formula  theory  remark  shortest distance to an Ta atom at the transition state of the lowest-barrier hop [angstrom]  height above the topmost atom of the clean surface at the saddle point of the lowest-barrier hop [angstrom]  Bader charge at the transition state of the lowest-barrier hop [e]  absolute Hirshfeld spin moment of the adatom at the saddle point of the easiest hop [Bohr magnetons]
single W adatom on the Ta(110) surface whose outermost layer is one-quarter Pt  r2SCAN+rVV10  the added element's arrangement is assumed  2.39  1.84  -0.44  0.68